amorphous form of InGaZnO4, O atom (bonded to 1 Ga and 3 Zn; 3.66 Å from the defect) at interstitial H (charge -1; as a hydroxyl; nearest metals Zn at 2.6 Å, Zn at 2.7 Å, In at 2.7 Å, In at 2.9 Å and Zn at 3.4 Å) by HSE06 on r²SCAN geometries (remark: such values missed their lab check; a learned potential made the glass; it may ionize in a larger cell; metals trap two of the electrons, and in HSE06 such forms are almost never as stable as charge +1) => ¹⁷O QCC (C_Q) 2.00 MHz
amorphous indium gallium zinc oxide with an atomic ratio of In:Ga:Zn = 4:1:1, O atom (bonded to 2 In and 1 Ga; 3.73 Å from the defect) at interstitial H (charge +1; as a hydroxyl; nearest metals In at 2.7 Å, In at 2.8 Å, In at 2.9 Å, In at 3.0 Å and In at 3.1 Å) by LAK on r²SCAN geometries (remark: such values missed their lab check; a learned potential made the glass; includes a lasting rearrangement of the glass) => ¹⁷O QCC (C_Q) 4.89 MHz
amorphous indium gallium zinc oxide with an atomic ratio of In:Ga:Zn = 3:1:2, O atom (bonded to 3 In; 3.10 Å from the defect) at an O vacancy (charge +2; the missing O was bonded to 2 In, 1 Ga and 1 Zn; nearest metals In at 2.1 Å, In at 2.3 Å, Ga at 2.4 Å, Zn at 2.9 Å and Ga at 3.3 Å) by r²SCAN (remark: such values missed their lab check; a learned potential made the glass; includes a lasting rearrangement of the glass; the sign means little, as η is near 1) => ¹⁷O QCC (C_Q) 4.10 MHz, EFG asymmetry parameter η 0.94
amorphous form of Ga2O3, O atom (bonded to 4 Ga; 2.65 Å from the defect) at an O vacancy holding one H (charge -1; as H on metal; the missing O was bonded to 3 Ga; nearest metals Ga at 1.7 Å, Ga at 1.9 Å, Ga at 2.2 Å, Ga at 2.7 Å and Ga at 3.2 Å) by HSE06 on r²SCAN geometries (remark: such values missed their lab check; a learned potential made the glass; metals trap two of the electrons, and in HSE06 such forms are almost never as stable as charge +1) => ¹⁷O QCC (C_Q) 3.23 MHz
amorphous gallium zinc oxide with an atomic Ga:Zn ratio of 2:1, O atom (bonded to 3 Zn; 2.89 Å from the defect) at an O vacancy holding one H (charge +1; as H on metal; the missing O was bonded to 2 Ga and 2 Zn; nearest metals Ga at 1.8 Å, Zn at 2.1 Å, Ga at 2.4 Å, Zn at 2.6 Å and Ga at 3.4 Å) by HSE06 on r²SCAN geometries (remark: such values missed their lab check; a learned potential made the glass) => ¹⁷O QCC (C_Q) 5.16 MHz
amorphous indium gallium zinc oxide with an atomic ratio of In:Ga:Zn = 1:3:2, O atom (bonded to 1 In, 1 Ga and 1 Zn; 2.95 Å from the defect) at an O vacancy holding one H (charge -1; as H on metal; the missing O was bonded to 2 In and 1 Ga; nearest metals Ga at 1.8 Å, In at 1.8 Å, In at 2.0 Å, Ga at 3.2 Å and Ga at 3.2 Å) by HSE06 on r²SCAN geometries (remark: such values missed their lab check; a learned potential made the glass; it may ionize in a larger cell; metals trap two of the electrons, and in HSE06 such forms are almost never as stable as charge +1) => ¹⁷O QCC (C_Q) 4.81 MHz
amorphous indium gallium oxide with an atomic In:Ga ratio of 2:1, O atom (bonded to 1 In and 2 Ga; 3.53 Å from the defect) at interstitial H (charge -1; as a hydroxyl; nearest metals Ga at 2.4 Å, In at 2.5 Å, Ga at 2.6 Å, In at 2.6 Å and In at 2.7 Å) by LAK on r²SCAN geometries (remark: such values missed their lab check; a learned potential made the glass; metals trap two of the electrons, and in HSE06 such forms are almost never as stable as charge +1) => ¹⁷O QCC (C_Q) -3.46 MHz
amorphous form of In2O3, O atom (bonded to 4 In; 3.29 Å from the defect) at interstitial H (charge -1; as a hydroxyl; nearest metals In at 2.7 Å, In at 2.8 Å, In at 2.9 Å, In at 3.0 Å and In at 3.1 Å) by LAK on r²SCAN geometries (remark: such values missed their lab check; a learned potential made the glass; it may ionize in a larger cell; metals trap two of the electrons, and in HSE06 such forms are almost never as stable as charge +1) => ¹⁷O QCC (C_Q) -1.89 MHz
amorphous In-Ga oxide (In:Ga = 3:1), O atom (bonded to 3 In and 1 Ga at 1.87 to 2.26 Å), defect-free, quenched sample 4 by HSE06 on r²SCAN geometries (remark: such values missed their lab check; a learned potential made the glass) => ¹⁷O QCC (C_Q) -2.09 MHz
amorphous In-Ga-Zn oxide (In:Ga:Zn = 2:2:1), O atom (bonded to 3 In and 1 Ga at 1.83 to 2.49 Å), defect-free, quenched sample 8 by LAK on r²SCAN geometries (remark: such values missed their lab check; a learned potential made the glass; the sign means little, as η is near 1) => ¹⁷O QCC (C_Q) -2.52 MHz
amorphous In-Ga-Zn oxide (In:Ga:Zn = 2:3:1), O atom (neighbours Ga at 1.83 Å (which has 4 O), Zn at 1.95 Å (4 O), Zn at 1.98 Å (4 O); 2.85 Å from the defect) at an O vacancy holding one H (charge -1; as H on metal; the missing O was bonded to 1 In, 2 Ga and 1 Zn; nearest metals Zn at 1.5 Å, Ga at 1.8 Å, Ga at 2.1 Å, Zn at 2.6 Å and In at 3.6 Å) by LAK on r²SCAN geometries (remark: such values missed their lab check; a learned potential made the glass; metals trap two of the electrons, and in HSE06 such forms are almost never as stable as charge +1) => ¹⁷O QCC (C_Q) 4.86 MHz, EFG asymmetry parameter η 0.24
amorphous indium gallium zinc oxide with an atomic ratio of In:Ga:Zn = 1:1:4, O atom (bonded to 4 Zn; to 1 Ga and 3 Zn without the defect; 2.60 Å from the defect) at an O vacancy (charge +2; the missing O was bonded to 1 Ga and 3 Zn; nearest metals Zn at 2.2 Å, Zn at 2.4 Å, Ga at 2.4 Å, Zn at 2.6 Å and Ga at 3.1 Å) by HSE06 on r²SCAN geometries (remark: such values missed their lab check; a learned potential made the glass; the sign means little, as η is near 1) => ¹⁷O QCC (C_Q) -1.95 MHz